formula	space group	case	functional	remark	result
Ca7MgC16	Fmmm	-	r2SCAN meta-GGA	-	cell volume per atom 16.7 Å³/atom
Na₂ThF₆ (sodium thorium fluoride)	No. 162	(112̄0) facet, d_slab = 8.4 Å	r2SCAN meta-GGA	-	surface energy 0.53 J/m²
orthorhombic MgSiN2	Pna21	Cd substituting for Mg, 1 in 8	HSE06 hybrid DFT	-	lattice parameter a 5.281 Å; lattice constant b 6.478 Å; c 5.018 Å; average bond length at the dopant site (4 nearest neighbors) 2.214 Å; change in cell volume per atom 1.504 %
CaTiN₂ (calcium titanium nitride)	No. 59	(1 0 0) facet, d_slab = 5.4 Å	DFT-LDA	doubtful: it includes the strain energy of another functional's geometry	surface energy 1.57 J/m²
V-Pt-Au compound V₄Pt₅Au	No. 123	(1 1 0) facet, d_slab = 7.6 Å	HSE06 hybrid DFT	doubtful: it includes the strain energy of another functional's geometry	surface energy 2.54 J/m²
NaHoS₂ (sodium holmium sulfide)	No. 166	(101̄0) facet, d_slab = 4.5 Å	r2SCAN meta-GGA	not the ground state; doubtful: the cell isn't fully relaxed	work function φ 4.42 eV
MgAs₂O₆	No. 162	-	GGA-PBEsol	without LO-TO splitting	top zone-centre optical mode 728 1/cm
V-Cr-Mn compound V₃CrMn	No. 15	-	r2SCAN meta-GGA	-	D(E) averaged from about 0.4 eV below to about 0.4 eV above EF 0.781 states/eV per atom
AuIn	P63/mmc	-	HSE06 hybrid DFT	-	D(E) averaged from about 0.4 eV below to about 0.4 eV above EF 0.357 states/eV per atom
Pt-Pd-Au compound PtPd₂Au	No. 12	Li-on-Au substitution (Li_{Au}), site fraction 1/9	MACE-MPA-0 (machine-learned potential)	-	substitution energy E_sub -1.21 eV
Co-Ni compound CoNi₂	No. 141	(0 0 1) facet, d_slab = 10.3 Å	r2SCAN meta-GGA	-	maximum spin magnetic moment on a single atom 2.156 μ_B
Pd-Ni compound PdNi₄	No. 87	-	HSE03	-	net spin moment 0.74 Bohr magnetons per atom
GaAl4PAs4	Imm2	(010) surface, 10.0 Å film	TASK	-	electron affinity (EA) 4.00 eV
FrRb2Ag3Sb2	R-3m	neutral Sb-on-Ag antisite, 32-atom cell	GGA-PBEsol	doubtful: the moment doesn't fit the electron count, so bands are partly filled on this k-mesh	net spin magnetization integrated over the cell 0.752 μ_B; maximum spin magnetic moment on a single atom 0.207 μ_B
CsBeBr₃ (cesium beryllium bromide)	No. 36	(0 1 0) facet, d_slab = 14.2 Å	TM	doubtful: the cells may differ in a second way, such as a distortion that only some of them made, so their differences needn't come from the stated change	electron affinity (EA) 1.78 eV
CaIrO4	P21/c	(010) surface, 10.3 Å film	GGA-PBEsol	doubtful: the cell isn't fully relaxed	D(E) averaged from about 0.2 eV below to about 0.2 eV above EF 0.607 states/eV per atom; degree of spin polarisation around EF 3.43 %; maximum spin magnetic moment on a single atom 0.408 μ_B
La3NTeSe	P21/m	(010) surface, 6.3 Å film	PET-OMAD-S (machine-learned potential)	-	surface energy 0.76 J/m²
GeSbTe₃	No. 160	-	PET-MAD-S 1.6 (machine-learned potential)	doubtful: it includes the strain energy of another functional's geometry	E_form -0.07 eV per atom
Ni-Cu-Al compound NiCu₃Al₃	No. 160	(112̄0) facet, d_slab = 4.0 Å	HSE06 hybrid DFT	-	D(E) averaged from about 0.2 eV below to about 0.2 eV above EF 0.468 states/eV per atom
Sc₆ZnTe₂ (scandium zinc telluride)	No. 189	(101̄0) facet, d_slab = 20.0 Å	r2SCAN+SOC	-	work function φ 3.46 eV
V-Mo compound V₂Mo₁₃	No. 2	-	HSE12s	-	computed E_gap 0.00 eV
Heusler Rh₂CuSn(1 1 0) surface	No. 225	d_slab = 4.3 Å	GGA-PBEsol	-	surface energy 1.81 J/m²
TiSn₂S₆ (titanium tin sulfide)	No. 162	-	r2SCAN+D3(BJ)	-	lattice parameter a 6.239 Å; c 5.868 Å
In₂HfCl₂Br₄(0 0 1) surface	No. 12	d_slab = 11.9 Å	HSE06 hybrid DFT	-	ionization energy 7.00 eV